Simulation summary

GaAs (F-43m) with Hf on 1.56% of the Ga sites (3.4×10²⁰ cm⁻³), periodic array of neutral dopants, at the undoped r2SCAN lattice, no spin-orbit coupling | TASK on r²SCAN geometries (remark: not checked against measurements) | hafnium character of the conduction band edge 0.0 % | conduction band edge spin splitting (minority minus majority) 0.006 eV